Calculations on a Ga-site vacancy close to the Al2SiO5/GaN(0001) interface (4.1 Å into GaN from interface 2, N-polarity (000-1) face of GaN touching Al2SiO5, 4 bonds to N) with HISS (remark: one site in one model; a metastable level in HSE06; the same calculation in HSE06 missed its lab check) yield a (+1/0) charge transition level above the VBM of GaN of 1.38 eV.